Formula  Symmetry  Method  Remark  Mixing enthalpy with respect to Pm Zn<sub>3</sub>AsCl<sub>3</sub> and Pm Zn<sub>3</sub>AsBr<sub>3</sub> [meV per atom]
monoclinic As1 Br2 Cl1 Zn3  Pm  DFT-HSE06  doubtful: it includes the strain energy of another functional's geometry  -4.808